Task: estimate the N12-SX result for NiHf (R-3m).
Answer: density of states within about 0.2 eV of the Fermi energy 0.487 states/eV per atom and average electron speed at the Fermi level 5.926 10⁵ m/s

Task: estimate the DFT (r2SCAN) result for FeNi₃Ag (Cmcm, #63).
Answer: density of states within about 0.2 eV of the Fermi energy 0.637 states/eV per atom, spin polarization ratio near the Fermi energy -54.59 % and maximum atom-resolved spin moment 3.183 μ_B

Q: What does WC give for La₂V₂C₃ (C2/m, #12)?
A: The density of states within about 0.2 eV of the Fermi energy is 0.646 states/eV per atom.

Task: estimate the MN15-L result for Ga₃AsTe₃ (R3m, #160).
Answer: density of states within about 0.2 eV of the Fermi energy 0.243 states/eV per atom